With r2SCAN ΔSCF on r2SCAN+rVV10 geometries, we obtain for a Hf atom (in C6H17HfN2O; bonded to 2 N and O, and to 3 O of the surface) of the adsorbed product of the step O-Hf(NEtMe)3* + H2O → O-Hf(NEtMe)2(OH)* + HNEtMe (earlier: Hf(NEtMe)4 binds at O-H and loses NEtMe as HNEtMe) on hydroxylated hexagonal La₂O₃(0001) surface at a coverage of 10.0 OH nm⁻² (surface coverage 0.83 nm⁻²) (remark: not checked against measurements; one of several forms of this termination; the surface is metastable, as it has a lower form; the product may have lower forms; less sure for a transition metal in a compound) a ΔE_IS(Hf 4f7/2) relative to Hf bonded to 4 N in gaseous Hf(NEtMe)4 of -0.42 eV.
Calculations on a surface Hf atom (bonded to 6 O, and to N of the adsorbate; 1.8 Å below the adsorbate-free surface's top heavy atom; one of 2 alike) beside the adsorbed product of the step O-H* + Sn(NMe2)4 → O-Sn(NMe2)3* + HNMe2 on hydroxylated monoclinic HfO2(-111), with 2.3 terminal OH and 2.3 bridging OH per nm² (coverage 0.76 per nm²) with r2SCAN ΔSCF on r2SCAN+rVV10 geometries (remark: its lab check passed, but had no case like this; the product may have lower forms; less sure for a transition metal in a compound) yield an initial-state contribution to the substrate-referenced hafnium 4f7/2 binding-energy shift of 0.07 eV.